Computed values

a Hf2Au8Zn(001) slab (space group Immm, no. 71) (12.7 Å film) was studied in r2SCAN meta-GGA, where its work function equals 4.3 eV.
a Sc5IrPt4(101) slab (space group P4/mmm, no. 123) (12.8 Å film) was studied in r2SCAN+SOC, where its work function equals 3.6 eV.
Within r2SCAN+SOC, a HfZr2N(100) slab (space group Cmc21, no. 36) (4.8 Å film) is found to have a work function of 3.2 eV.
Within HSE06 hybrid DFT, the (001) surface of ScIrAl2 (space group Cmcm) (3.5 Å film) is found to have a work function of 3.5 eV.